Calculated properties

Formula  Space group  System  Method  Result
Y2IrPd  Fm-3m  193Ir Mössbauer spectrum  DFT-r2SCAN  isomer shift at Ir nuclei with respect to a metallic Ir absorber 2.03 mm/s; Ir quadrupole splitting 0.00 mm/s
La5IrAg2  Pbam  193Ir Mössbauer spectrum  DFT-r2SCAN  isomer shift at Ir nuclei with respect to a metallic Ir absorber 3.16 mm/s
Ir2NiGa  P4/mmm  193Ir Mössbauer spectrum  DFT-r2SCAN  isomer shift at Ir nuclei with respect to a metallic Ir absorber -0.72 mm/s
CaRhIrP2  C2/m  193Ir Mössbauer spectrum  DFT-r2SCAN  isomer shift at Ir nuclei with respect to a metallic Ir absorber -0.38 mm/s
La5Ir2Pt2  Cmce  193Ir Mössbauer spectrum  DFT-r2SCAN  isomer shift at Ir nuclei with respect to a metallic Ir absorber 2.40 mm/s
ScMgIrSn  F-43m  193Ir Mössbauer spectrum  DFT-r2SCAN  isomer shift at Ir nuclei with respect to a metallic Ir absorber -0.13 mm/s; Ir quadrupole splitting 0.00 mm/s
Ca3IrC4  C2/m  193Ir Mössbauer spectrum  DFT-r2SCAN  isomer shift at Ir nuclei with respect to a metallic Ir absorber 1.29 mm/s
LaIr4B4  P4_2/n  193Ir Mössbauer spectrum  DFT-r2SCAN  isomer shift at Ir nuclei with respect to a metallic Ir absorber 0.09 mm/s
FeCoNiIr  Pmmm  193Ir Mössbauer spectrum  DFT-r2SCAN  isomer shift at Ir nuclei with respect to a metallic Ir absorber 0.73 mm/s
Nd2MgIrO6  P2_1/c  193Ir Mössbauer spectrum  DFT-r2SCAN  isomer shift at Ir nuclei with respect to a metallic Ir absorber -1.03 mm/s
MgRhIrSn  F-43m  193Ir Mössbauer spectrum  DFT-r2SCAN  isomer shift at Ir nuclei with respect to a metallic Ir absorber -1.05 mm/s; Ir quadrupole splitting 0.00 mm/s
C15 TmIr2  -  193Ir Mössbauer spectrum  DFT-r2SCAN  isomer shift at Ir nuclei with respect to a metallic Ir absorber 1.06 mm/s
Ta2NiIr  P4/mmm  193Ir Mössbauer spectrum  DFT-r2SCAN  isomer shift at Ir nuclei with respect to a metallic Ir absorber 1.50 mm/s
Mn2FeIr  I-4m2  193Ir Mössbauer spectrum  DFT-r2SCAN  isomer shift at Ir nuclei with respect to a metallic Ir absorber 1.03 mm/s
LaRuIrB2  I-4m2  193Ir Mössbauer spectrum  DFT-r2SCAN  isomer shift at Ir nuclei with respect to a metallic Ir absorber 0.67 mm/s
IrPtBi4  P2/m  193Ir Mössbauer spectrum  r2SCAN+rVV10  isomer shift at Ir nuclei with respect to a metallic Ir absorber 0.17 mm/s
Cr6Rh5Ir  Immm  193Ir Mössbauer spectrum  DFT-r2SCAN  isomer shift at Ir nuclei with respect to a metallic Ir absorber 1.30 mm/s
Y6Ir2AuTe3  C2/m  193Ir Mössbauer spectrum  r2SCAN+rVV10  isomer shift at Ir nuclei with respect to a metallic Ir absorber 3.34 mm/s
V2Ru3Ir3  P-6m2  193Ir Mössbauer spectrum  DFT-r2SCAN  isomer shift at Ir nuclei with respect to a metallic Ir absorber 1.11 mm/s
Y5IrIn4  P4/mmm  193Ir Mössbauer spectrum  DFT-r2SCAN  isomer shift at Ir nuclei with respect to a metallic Ir absorber 1.64 mm/s
LaNiIr2Al4  R-3m  193Ir Mössbauer spectrum  DFT-r2SCAN  isomer shift at Ir nuclei with respect to a metallic Ir absorber 0.80 mm/s
Sr4Ca3Ir2  C2/m  193Ir Mössbauer spectrum  DFT-r2SCAN  isomer shift at Ir nuclei with respect to a metallic Ir absorber 2.01 mm/s
Ca2IrPd3Ga4  P-4m2  193Ir Mössbauer spectrum  DFT-r2SCAN  isomer shift at Ir nuclei with respect to a metallic Ir absorber -0.09 mm/s
Sc2MgIr  P4/mmm  193Ir Mössbauer spectrum  DFT-r2SCAN  isomer shift at Ir nuclei with respect to a metallic Ir absorber 1.56 mm/s
MnIr4  I4/m  193Ir Mössbauer spectrum  DFT-r2SCAN  isomer shift at Ir nuclei with respect to a metallic Ir absorber 0.30 mm/s
Ta4Ir2N  Fd-3m  193Ir Mössbauer spectrum  DFT-r2SCAN  isomer shift at Ir nuclei with respect to a metallic Ir absorber 1.58 mm/s
Mg2IrCu  P4/mmm  193Ir Mössbauer spectrum  DFT-r2SCAN  isomer shift at Ir nuclei with respect to a metallic Ir absorber -0.26 mm/s
Y5Ir2In  I4/mcm  193Ir Mössbauer spectrum  DFT-r2SCAN  isomer shift at Ir nuclei with respect to a metallic Ir absorber 2.45 mm/s
La2Ni3IrGe4  P4mm  193Ir Mössbauer spectrum  DFT-r2SCAN  isomer shift at Ir nuclei with respect to a metallic Ir absorber 0.56 mm/s
Ba2Ir2In  Immm  193Ir Mössbauer spectrum  DFT-r2SCAN  isomer shift at Ir nuclei with respect to a metallic Ir absorber 1.40 mm/s
Ir2FeAl  P4/mmm  193Ir Mössbauer spectrum  DFT-r2SCAN  isomer shift at Ir nuclei with respect to a metallic Ir absorber -0.32 mm/s
Sr2Rh3Ir  R-3m  193Ir Mössbauer spectrum  DFT-r2SCAN  isomer shift at Ir nuclei with respect to a metallic Ir absorber 1.66 mm/s